1. amorphous C at 3.464 g/cm³: r2SCAN+rVV10 (remark: a learned potential made the glass; the glass is under strong stress; this method failed its lab check; its conductivities tend to be low) κ$_{AF}$ at 100 K 0.540 W/(m·K), κ$_{AF}$ at 150 K 1.18 W/(m·K), κ$_{AF}$ at 200 K 1.85 W/(m·K), κ$_{AF}$ at 250 K 2.48 W/(m·K), κ$_{AF}$ at 400 K 3.88 W/(m·K), κ$_{AF}$ at 500 K 4.45 W/(m·K)
2. amorphous Si$_{74}$C$_{13}$N$_{13}$ (ρ = 2.398 g/cm³): r2SCAN+rVV10 (remark: a learned potential made the glass; this method failed its lab check; its conductivities tend to be low) κ$_{AF}$ at 100 K 0.417 W/(m·K), κ$_{AF}$ at 150 K 0.583 W/(m·K), κ$_{AF}$ at 200 K 0.683 W/(m·K), κ$_{AF}$ at 250 K 0.745 W/(m·K), κ$_{AF}$ at 400 K 0.829 W/(m·K), κ$_{AF}$ at 500 K 0.852 W/(m·K)
3. amorphous Al$_2$O$_3$–SiO$_2$–BaO (24.2 mol% Al$_2$O$_3$, 43.5 mol% SiO$_2$, 32.3 mol% BaO): r2SCAN+rVV10 (remark: a learned potential made the glass; this method failed its lab check; its conductivities tend to be low) κ$_{AF}$ at 600 K 0.820 W/(m·K)
4. amorphous Hf89Al11 oxynitride with 5% N: r2SCAN+rVV10 (remark: a learned potential made the glass; this method failed its lab check; its conductivities tend to be low) κ$_{AF}$ at 100 K 0.403 W/(m·K), κ$_{AF}$ at 150 K 0.561 W/(m·K), κ$_{AF}$ at 200 K 0.684 W/(m·K), κ$_{AF}$ at 250 K 0.776 W/(m·K), κ$_{AF}$ at 400 K 0.926 W/(m·K), κ$_{AF}$ at 500 K 0.974 W/(m·K)
5. amorphous GeO$_2$–La$_2$O$_3$–TeO$_2$ (73.8 mol% GeO$_2$, 2.6 mol% La$_2$O$_3$, 23.6 mol% TeO$_2$): r2SCAN+rVV10 (remark: a learned potential made the glass; this method failed its lab check; its conductivities tend to be low) κ$_{AF}$ at 600 K 0.620 W/(m·K)
6. amorphous Ge$_{25}$Se$_8$S$_{67}$ (at.%): r2SCAN+rVV10 (remark: a learned potential made the glass; this method failed its lab check; its conductivities tend to be low) κ$_{AF}$ at 100 K 0.136 W/(m·K), κ$_{AF}$ at 150 K 0.151 W/(m·K), κ$_{AF}$ at 200 K 0.159 W/(m·K), κ$_{AF}$ at 250 K 0.163 W/(m·K), κ$_{AF}$ at 400 K 0.169 W/(m·K), κ$_{AF}$ at 500 K 0.171 W/(m·K)
7. amorphous Si$_{39}$Te$_{11}$Se$_{50}$ (at.%): r2SCAN+rVV10 (remark: a learned potential made the glass; this method failed its lab check; its conductivities tend to be low) κ$_{AF}$ at 600 K 0.163 W/(m·K)
8. amorphous C$_{43}$H$_{29}$N$_{15}$Si$_{13}$ (ρ = 1.940 g/cm³): r2SCAN+rVV10 (remark: a learned potential made the glass; this method failed its lab check; its conductivities tend to be low) κ$_{AF}$ at 100 K 0.341 W/(m·K), κ$_{AF}$ at 150 K 0.512 W/(m·K), κ$_{AF}$ at 200 K 0.644 W/(m·K), κ$_{AF}$ at 250 K 0.746 W/(m·K), κ$_{AF}$ at 400 K 0.930 W/(m·K), κ$_{AF}$ at 500 K 0.997 W/(m·K)